Computed values

| Formula | Space group | System | Theory | Remark | Result |
|---|---|---|---|---|---|
| ScSi | Cmcm | silicon displaced off-center from the scandium lattice site | r2SCAN meta-GGA | - | relaxation volume V_rel calculated with a supercell of 192 lattice sites -0.1 Å^3; minimum interatomic distance between the defect atom and Si 2.44 Å; Δr(Si), displacement of the defect atom from the site centre 0.86 Å; net atomic charge of the Si defect atom from Bader analysis -0.46 e |
| low-density a-InGaZnO₄ (ρ = 5.53 g/cm³) | - | Zn atom (bonded to 5 O; 3.21 Å from the defect) at an O vacancy holding two H (charge 0; as two H on metals; the missing O was bonded to 2 In and 1 Zn; nearest metals In at 2.0 Å, Zn at 2.1 Å, In at 2.1 Å, Zn at 3.6 Å and Zn at 3.6 Å) | LAK on r²SCAN geometries | such values missed their lab check; a learned potential made the glass | ⁶⁷Zn NMR quadrupolar coupling parameter C_Q -16.8 MHz |
| the gas-phase dissociation NiF(acac)⁻ → NiF⁻ + acac | - | acac: acetylacetonato | ωB97M-V//ωB97X-D3(BJ) | not checked against measurements; a ground state's spin is unsure; an electronic state is unsure | ΔE_diss(0 K) 4.15 eV |
| clean (001) surface of C54-type TiSi₂ | - | butylphosphonic acid adsorbed, supercell area of 1.57 nm² | RPBE//r²SCAN+rVV10 | not checked against measurements; the slab has a lower form | ΔE_ads for the molecularly adsorbed state (negative = stable) -1.01 eV |
| the reaction SiIOH* → OH* + SiI* on Si-terminated Mo3Si(110) | - | - | r²SCAN+rVV10//rev-vdW-DF2 | the same calculation in rev-vdW-DF2 missed its lab check | E_TS − E_IS, with the adsorbed reactant as initial state 0.54 eV |
| HfZrO4 | Pc | C on O's site, polar orthorhombic phase, Hf and Zr in alternate (001) planes, charge +1, spin 1/2, on the O site with 2 Hf and 2 Zr at a mean 2.19 Å, about C1 symmetry, nucleus: Hf with 6 O at 2.02 to 2.36 Å and 1 C at 2.53 Å, 2.53 Å from the atom with the most spin | r²SCAN on HSE06 geometries | this charge is never the stable one | N↑ − N↓ in the atom's Voronoi cell 0.038 electrons |
| amorphous Al₂O₃ with 7.2 OH/nm² | - | reaction [C4H12NSi]* + Mo(cht)(CO)3 → [C4H12NSi]Mo(cht)(CO)2* + CO (Mo(cht)(CO)3 = tricarbonyl(cycloheptatriene)molybdenum) at a full inhibitor layer of bis(dimethylamino)dimethylsilane (bound by SiMe2(NMe2)2 + H* → SiC4H12N* + C2H7N; 1.8 per nm²), supercell area of 1.11 nm² | r²SCAN+rVV10 | a spectator ligand has slipped on or left its metal; an unconfirmed saddle; one patch of a glass that a learned potential made; the slab has a lower form | Bader charge of the reacting N atom at the transition state -1.43 e; Bader charge of the reacting Mo atom at the transition state 1.37 e; Bader charge of the reacting C atom at the transition state 1.12 e |
| gas-phase dissociative attachment of an electron to [GaI₃]2 (ionic fragment: GaI₃⁻, neutral fragment: GaI₃) | - | - | ωB97M-V//ωB97X-D3(BJ) | not checked against measurements | thermochemical threshold at 0 K -1.38 eV |
| gaseous Sn(iPr) | - | name: isopropyltin | ωB97M-V without VV10//ωB97X-D3(BJ) | not checked against measurements | mean static electronic polarizability ⟨α⟩ 13.7 Å^3 |
| amorphous SiO₂ with 4.1 OH groups/nm² | - | C atom (in a molecule with no bond to the surface; bonded to 2 H, N and C; one of 3 alike) of intact adsorbed NEt3, at a coverage of 0.69/nm² | r²SCAN on r²SCAN+rVV10 geometries | one small patch, and a learned potential made the glass; the surface is metastable, as it has a lower form; at best metastable, as a reacted form is lower | C Bader charge (ground state) 0.39 e; Bader atomic charge q(C) in the core-hole final state, hole charge counted -0.74 e; increase in the adsorbate's Bader electron population with the core hole (an overestimate of the charge transfer) 0.06; full span of initial-state C 1s XPS shifts within the set of like atoms (highest − lowest) 0.08 eV |
| the gas-phase dissociation InHBr2⁺ → InBr2 + H⁺ | - | - | ωB97M-V//ωB97X-D3(BJ) | not checked against measurements | ΔE_diss(0 K) 6.42 eV |
| bare Ru(0001) | - | reaction [C2H5O]* + Hf(MeCp)2Me(OMe) → Me* + [C2H5O]Hf(MeCp)2(OMe) (Hf(MeCp)2Me(OMe) = methoxo(methyl)bis(methylcyclopentadienyl)hafnium) at a full inhibitor layer of ethanol (bound by EtOH → C2H5O* + ½ H2; 5.7 per nm²), less one molecule per cell,, 1.57 nm² cell | r²SCAN+rVV10 | not checked against measurements; an unconfirmed saddle | energy of the transition state with respect to the separated reactants 0.69 eV; E_a from the adsorbed state 1.39 eV |
| the reaction SiH3SiH2SiH2* → SiH2SiH2* + SiH3* on Ni/Si-terminated NiSi(111) | - | - | RPBE//rev-vdW-DF2 | - | E_TS − E_IS, with the adsorbed reactant as initial state 0.68 eV |
| β-ZrF₄(100) with one added ZrF₄ unit | - | reaction Zr* + 4 F* + 4 HCl(g) → ZrCl4(g) + 4 HF(g) at the added Zr atom (originally bonded to 6 F), cell area 1.54 nm² | rev-vdW-DF2//r²SCAN+rVV10 | r2SCAN+rVV10 missed its lab check on which materials etch | overall energy of reaction per atom etched 2.22 eV |
| the reaction Mo(C6H6)2* → Mo(cyclo[CCHCHCHCHCH])(C6H6)* + H* on Mo(110) precovered with 4.6 NH per nm² | - | 1.75 nm² cell | RPBE//rev-vdW-DF2 | any barrier to entering the layer is left out | E_TS − E(gas-phase reactant) 1.43 eV |
| gaseous TaHF | - | name: fluorohydridotantalum | ωB97X-D3(BJ) | a ground state's spin is unsure | harmonic vibrational wavenumber (mode 1 of 3, in increasing order) 386 cm-1; harmonic vibrational wavenumber (mode 2 of 3, in increasing order) 662 cm-1; harmonic vibrational wavenumber (mode 3 of 3, in increasing order) 1781 cm-1 |
| GaN | - | Fᵢ center, total magnetic moment 1 μB for q = 0 and 0 μB for q = -1 | HISS | one charge is never the lowest (negative U); from an extrapolated curve; such barriers missed their lab check, and real ones can be far lower | nonradiative electron capture barrier in the Marcus approximation, charge state 0 before capture 0.15 eV; classical hole capture barrier at charge -1 from the configuration coordinate diagram 0.07 eV; hole capture barrier from Marcus theory (initial charge state -1) 0.06 eV |
| gaseous Ge(NMe2)4⁺ | - | doublet, cation of: tetrakis(dimethylamino)germane | ωB97X-D3(BJ) | - | shortest centre–ligand Ge–N bond distance 1.797 Å; longest center-to-ligand Ge–N distance 1.950 Å; smallest angle between two Ge–N bonds at the same Ge atom 98 °; θ_max(N–Ge–N) 125 ° |
| amorphous Si₃N₄ surface with 4.3 NH₂ nm⁻² and 4.3 NH nm⁻² | - | reaction N-H* + ZrCp(NMe2)3 → N-Zr(NMe2)3* + CpH (ZrCp(NMe2)3 = (cyclopentadienyl)tris(dimethylamido)zirconium), supercell area of 1.16 nm² | r²SCAN+rVV10 | not checked against measurements; includes a surface proton's move; its edge-sharing tetrahedra may be unusually reactive; one patch of a glass that a learned potential made; the slab has a lower form | reaction energy from the separated reactants to the adsorbed products -0.63 eV; reaction energy from the separated reactants to the separated products -0.12 eV; gaseous product desorption energy 0.51 eV |
| second transition state in the aqueous cleavage of the Si-C bond of SiF3-CH(SiH3)2 (a cluster model of SiC or SiCO) by acid hydrolysis with H3O⁺ | - | 3 further explicit waters, etchant at 1 mol/L, associative path; at this point: Si-O forms, Si-C breaks and H transfer | ωB97M-V/SMD//B3LYP-D4 | - | WBI(Si–C_leaving) 0.51; central Si atomic charge (IAO) 1.96 e; leaving C atom charge (IAO) -1.24 e |
| amorphous InZnO_x (In/Zn = 1/3) | - | O atom (bonded to 3 In and 1 Zn; 1.59 Å from the defect) at interstitial H (charge -1; as a hydroxyl; nearest metals In at 2.3 Å, Zn at 2.4 Å, Zn at 2.6 Å, In at 2.7 Å and Zn at 2.7 Å) | LAK on r²SCAN geometries | such values missed their lab check; a learned potential made the glass; it may ionize in a larger cell; metals trap two of the electrons, and in HSE06 such forms are almost never as stable as charge +1 | ¹⁷O NMR quadrupolar coupling parameter C_Q 1.79 MHz |
| polar orthorhombic (Pca21) Hf₀.₅Zr₀.₅O₂ with Mn on 3.12% of the cation sites and compensating vacancies on 1.56% of the O sites | - | zero pressure, single Zr₁₆Hf₁₅MnO₆₃ SQS realization, uniform (no nucleation or domain walls) switching through the tetragonal phase | DFT (PBEsol) | not checked against measurements | ferroelectric switching energy barrier 48.2 meV per formula unit; reaction energy of polarization switching, E_final − E_initial, without dopant rearrangement 10.7 meV per formula unit; P_s = ΔP/2 along the c axis 50.4 μC cm⁻² |
| O₂ molecule at an interstitial site in amorphous InGaZnO with an In:Ga:Zn ratio of 4:2:3 | - | at a site beside a void where it rests at charge 0 as a triplet O2 molecule, with O bonded to Zn at 2.35 Å, and O bonded to Zn at 2.41 Å | HISS | a learned potential made the glass; not checked against measurements, and a related check on crystals missed; one site in one model | (0/-2) defect level below the bottom of the conduction band 0.53 eV; (0/-1) defect level below the bottom of the conduction band 0.93 eV; (-1/-2) defect level below the bottom of the conduction band 0.13 eV |
| rutile TiO2 with 2 La for Ti and 1 O vacancy in 8 formula units | - | lowest arrangement found, (101) film clamped to the lattice of MoO2, space group P1, the ideal rutile cell's axes, single domain at 0 K and fixed strain | r²SCAN+rVV10 with PBEsol's Born charges and ε∞ | this method missed its lab check; the rutile cell is probably only metastable; the rutile cell is partly reconstructed; for one orientation of the dopants; undoped rutile TiO2 comes out much too soft | through-thickness large-signal dielectric constant κ for a ±1 MV/cm field swing 30.6; electric-field-induced polarisation normal to the film plane at 1 MV/cm 2.62 μC cm⁻²; energy stored per unit volume at a through-thickness field of 1 MV/cm 1.31 J/cm³ |